Computed values

crystal & case & method & local moment on the Co atom (charge 0, in its PAW sphere) [μB] & local moment on the Co atom (charge -2, in its PAW sphere) [μB] \\
\hline
anatase titanium dioxide & cobalt substituting for titanium ($\mathrm{Co_{Ti}}$) & r2SCAN & 0.80 & 2.62 \\